DFT results

| Compound | Symmetry | Functional | Result |
|---|---|---|---|
| Al₆WNb | C2/m, monoclinic | PBEsol | density of states within about 0.2 eV of the Fermi energy 0.431 states/eV per atom |
| Au₂ZnRh₂Y₃ | Ama2, orthorhombic | r2SCAN | density of states within about 0.4 eV of the Fermi energy 0.558 states/eV per atom; alloy formation enthalpy from the P6̄2m parent compounds Y₃Rh₂Au₃ and Y₃Rh₂Zn₃ -19.90 meV per atom |